Relaxed structures from a DFT study of the reaction O-H* + O-GaMe2* → (O)2GaMe* + CH4 (later ligand exchange; following O-H* + GaMe3 → O-GaMe2* + CH4; the grafted Ga is bonded to one O and one OH of the surface) on hydroxylated bixbyite In2O3(111), with 3.4 bridging OH per nm²

They can include metastable forms and reference structures, such as a clean host or a free molecule. Learned potentials proposed many of the starting structures, and made any amorphous part.

A slab (CGaH13In48O78), relaxed in r2SCAN+rVV10 with the first 49 atoms held:
141
Lattice="14.3236 0 0 -7.1618 12.4046 0 0 0 25" pbc="T T F"
H 4.276 0.312 6.001
H 11.913 3.546 6
H 5.291 8.563 6
H 0.086 6.326 6.257
H -1.729 9.163 6.256
H 1.632 9.319 6.257
O 4.125 0.157 6.938
O 12.12 3.493 6.937
O 5.232 8.755 6.94
O -0.043 6.332 7.211
O 1.694 9.202 7.21
O -1.659 9.272 7.21
O 3.449 5.996 7.622
O -3.696 6.416 7.621
O 0.241 12.394 7.621
O 8.838 3.029 7.812
O 5.363 3.233 7.812
O 7.277 6.14 7.812
O 10.528 0.13 7.859
O 2.008 3.218 7.858
O 8.942 9.052 7.859
In -1.904 5.331 8.169
In 3.492 8.091 8.17
In -1.595 11.385 8.169
In 3.666 1.933 8.328
In 7.031 1.986 8.265
In 10.812 2.209 8.328
In 9.084 5.096 8.264
In 5.364 5.319 8.264
In 7 8.26 8.328
In -0.003 8.269 8.389
In 1.7 5.216 8.525
In -3.497 8.32 8.525
In 1.79 11.269 8.525
In 0.347 2.245 8.673
In -5.394 10.978 8.673
In 5.04 11.583 8.672
O 1.87 0.644 8.817
O 12.826 1.298 8.816
O 6.782 10.46 8.818
O -0.257 4.351 9.133
O 3.517 10.007 9.134
O -3.268 10.448 9.133
O 5.279 0.783 9.196
O 11.002 4.181 9.196
O 5.198 7.437 9.195
O -1.653 7.294 9.305
O 1.667 7.327 9.305
O -0.021 10.185 9.306
O 7.321 2.233 10.34
O 5.445 4.926 10.331
O 8.71 5.202 10.332
O 10.535 1.85 10.514
O 3.478 2.332 10.532
O 7.449 8.216 10.536
O 1.962 4.892 10.675
O -3.911 8.285 10.69
O 1.967 11.645 10.716
O 0.298 2.032 10.836
O 5.252 11.623 10.834
O -5.576 11.141 10.863
In 12.532 1.349 11.117
In 2.043 0.879 11.199
In 5.415 1.269 11.215
In 10.491 4.061 11.199
In 5.567 7.029 11.193
In 6.877 10.186 11.189
In 0.021 4.164 11.282
In -3.594 10.338 11.317
In 3.579 10.321 11.309
In 7.16 4.114 11.379
In 8.776 1.202 11.496
In 3.812 4.196 11.488
In 1.801 6.928 11.456
In 8.902 6.986 11.469
In -2.059 7.404 11.45
In 0.271 10.488 11.467
O -0.285 6.283 11.753
O 1.906 9.027 11.785
O -1.612 9.55 11.772
O -1.922 3.425 11.875
O 5.184 8.994 11.913
O -3.274 12.384 11.969
O 10.834 5.944 12.123
O 3.77 6.397 12.15
O 6.913 0.067 12.165
O 5.595 3.025 12.39
O 8.905 3.327 12.409
O 7 6.011 12.381
O 12.57 0.957 13.187
O 1.598 0.959 13.342
O 0.309 4.002 13.423
O 7.073 10.489 13.385
O 9.203 0.911 13.531
O 3.293 4.019 13.488
O 9.008 7.468 13.481
O -3.914 10.186 13.489
O 3.669 10.585 13.535
O 1.486 6.98 13.801
O -1.868 7.634 13.8
O 0.366 10.2 13.793
In -0.349 6.047 13.934
In -1.618 3.079 13.979
In 2.099 9.068 13.973
In -1.788 9.697 13.952
In 5.357 9.248 14.052
In -3.731 12.326 14.141
In 14.214 0.051 14.271
In 3.474 5.997 14.341
In -3.666 6.353 14.321
In 7.321 0.002 14.354
In 10.868 0.088 14.46
In 1.807 2.902 14.516
In 8.996 2.921 14.49
In 5.198 3.122 14.464
In 7.291 6.221 14.458
In 8.722 9.292 14.488
O -2.014 5.046 14.712
O 3.764 8.079 14.788
O -1.806 11.613 14.767
O 7.059 2.109 14.899
O 8.993 5.001 14.911
O 5.466 5.191 14.89
O 6.905 8.231 15.039
O 3.629 1.816 15.07
O 11.098 2.214 15.247
O -0.209 2.037 15.377
O -5.53 11.386 15.404
O 2.126 4.768 15.696
O -4.123 8.116 15.701
O 1.882 11.859 15.663
O 5.409 12.171 15.712
Ga 12.591 1.503 16.431
H -5.503 11.49 16.361
H -4.213 7.989 16.649
H 1.828 11.837 16.622
H 2.225 4.76 16.652
C 12.434 1.995 18.295
H 12.292 3.072 18.369
H 11.579 1.495 18.749
H -0.988 1.716 18.84

A slab (CGaH13In48O78), relaxed in r2SCAN+rVV10 with the first 49 atoms held:
141
Lattice="14.3236 0 0 -7.1618 12.4046 0 0 0 25" pbc="T T F"
H 4.276 0.312 6.001
H 11.913 3.546 6
H 5.291 8.563 6
H 0.086 6.326 6.257
H -1.729 9.163 6.256
H 1.632 9.319 6.257
O 4.125 0.157 6.938
O 12.12 3.493 6.937
O 5.232 8.755 6.94
O -0.043 6.332 7.211
O 1.694 9.202 7.21
O -1.659 9.272 7.21
O 3.449 5.996 7.622
O -3.696 6.416 7.621
O 0.241 12.394 7.621
O 8.838 3.029 7.812
O 5.363 3.233 7.812
O 7.277 6.14 7.812
O 10.528 0.13 7.859
O 2.008 3.218 7.858
O 8.942 9.052 7.859
In -1.904 5.331 8.169
In 3.492 8.091 8.17
In -1.595 11.385 8.169
In 3.666 1.933 8.328
In 7.031 1.986 8.265
In 10.812 2.209 8.328
In 9.084 5.096 8.264
In 5.364 5.319 8.264
In 7 8.26 8.328
In -0.003 8.269 8.389
In 1.7 5.216 8.525
In -3.497 8.32 8.525
In 1.79 11.269 8.525
In 0.347 2.245 8.673
In -5.394 10.978 8.673
In 5.04 11.583 8.672
O 1.87 0.644 8.817
O 12.826 1.298 8.816
O 6.782 10.46 8.818
O -0.257 4.351 9.133
O 3.517 10.007 9.134
O -3.268 10.448 9.133
O 5.279 0.783 9.196
O 11.002 4.181 9.196
O 5.198 7.437 9.195
O -1.653 7.294 9.305
O 1.667 7.327 9.305
O -0.021 10.185 9.306
O 7.33 2.253 10.332
O 5.459 4.942 10.332
O 8.725 5.225 10.339
O 10.56 1.847 10.532
O 3.48 2.344 10.536
O 7.449 8.2 10.514
O 1.937 4.876 10.69
O -3.911 8.287 10.715
O 1.94 11.659 10.675
O -5.534 11.143 10.835
O 5.248 11.648 10.836
O 0.297 2.005 10.863
In 6.885 10.18 11.117
In 2.06 0.864 11.188
In 5.449 1.307 11.194
In 12.536 1.331 11.198
In 10.513 4.056 11.215
In 5.557 7.056 11.198
In 0.001 4.124 11.317
In -3.57 10.345 11.309
In 3.541 10.342 11.282
In 7.177 4.145 11.379
In 1.775 6.92 11.45
In 8.78 1.204 11.489
In 3.818 4.217 11.469
In 8.89 6.999 11.496
In -2.061 7.396 11.466
In 0.257 10.501 11.457
O -0.308 6.234 11.772
O 1.859 9.017 11.753
O -1.613 9.542 11.785
O 5.152 9.028 11.875
O -3.224 12.398 11.914
O -1.931 3.378 11.969
O 3.755 6.411 12.122
O 6.895 0.068 12.151
O 10.804 5.954 12.165
O 5.614 3.057 12.381
O 8.902 3.334 12.39
O 6.985 6.049 12.408
O 7.205 10.408 13.187
O 12.69 0.905 13.341
O 1.699 0.883 13.385
O 3.537 10.672 13.424
O 9.193 0.843 13.488
O 0.293 3.923 13.489
O 3.348 4.068 13.481
O 8.928 7.514 13.531
O -3.844 10.29 13.534
O 1.48 6.97 13.8
O -1.859 7.622 13.794
O 0.369 10.202 13.801
In 2.096 9.079 13.934
In -0.347 6.009 13.951
In 5.3 9.464 13.979
In -1.746 9.689 13.974
In 3.631 0.016 14.052
In -1.65 3.011 14.141
In 7.389 0.01 14.341
In 3.489 6.054 14.321
In 7.168 12.285 14.269
In 10.657 6.34 14.354
In 10.903 0.115 14.517
In 1.912 2.909 14.487
In 9.018 2.941 14.465
In 5.286 3.204 14.458
In 7.292 6.33 14.49
In 8.809 9.368 14.46
O 3.795 8.137 14.712
O -1.997 5.034 14.767
O -1.721 11.626 14.788
O 7.091 2.139 14.888
O 8.964 5.059 14.898
O 5.492 5.289 14.911
O 3.739 1.865 15.038
O 10.933 2.235 15.071
O 6.853 8.508 15.248
O 0.06 1.925 15.403
O 5.498 11.207 15.377
O 2.191 4.776 15.7
O -4.055 8.107 15.663
O -6.086 11.006 15.71
O 1.963 11.862 15.697
H -0.046 1.896 16.361
Ga 6.723 10.155 16.431
H 2.346 4.761 16.649
H -4.01 8.072 16.622
H 1.919 11.962 16.652
C 6.384 9.784 18.299
H 5.395 9.34 18.403
H 7.125 9.086 18.684
H 6.425 10.703 18.884
